Simulation summary

Cd3In3P3SeS2 (Cm) | DFT (PBEsol) (remark: doubtful) | average electronic part of the relative permittivity: 9.184 | n_∞ (orientational average): 3.031
Al4Mo2Sc (I4/mmm, #139) | MS1 | theoretical bandgap: 0.0 eV
S4Se2Sn2Zr (P3m1, #156) | B1WC | theoretical lowest direct band-gap energy E_dir: 2.094 eV
AgCaCuY (F-43m, #216) | TPSS | mean density of states in a window of roughly ±0.2 eV centred on E_F: 0.735 states/eV per atom | average v_F: 5.230 10⁵ m/s
YCoZnAl2 (I4mm) | DFT (PBEsol) | elastic tensor component C33: 137.9 GPa | elastic tensor component C44: 40.37 GPa | Poisson's ratio (Hill): 0.356 | v_L (polycrystal): 5.214 km/s | transverse wave speed c_T in a polycrystalline solid: 2.466 km/s | Debye characteristic temperature from elastic data: 321.9 K
HfSe3TeZr (P3m1, #156) | HSE06+D3(BJ) | mean atomic volume: 25 Å3/atom
Cl2LiTl (Cmcm, #63), -1.5% equibiaxial strain in (010) | DFT (PBEsol) | ΔE vs. the undeformed cell: 0.932 meV per atom | mean in-plane normal stress in the tension-positive convention: -0.408 GPa
copper germanium telluride (Imm2, #44), -2.25% [001] uniaxial strain | DFT-LDA | mean density of states in a window of roughly ±0.2 eV centred on E_F: 0.180 states/eV per atom | ΔE vs. the undeformed cell: 1.681 meV per atom | stress along the uniaxial loading direction (positive for tension): -0.855 GPa